Compound, System, Method, Remark, N_gauche in the tails [per cell], Average number of molecule–surface bonds [per molecule], Average O(molecule)–Ga(surface) bond distance [Å]
adsorbate-free β-phase Ga₂O₃(010), "ordered monolayer of the phosphonic acid C10H6F17O3P (R-PO(OH)2 → RPO3H* + H*, R = 1H,1H,2H,2H-perfluorodecyl, H* on a surface anion), 1.46 molecules per nm², 1 per cell", rev-vdW-DF2, "protons moved, so the layer isn't quite the equation's product", 1, 2, 1.86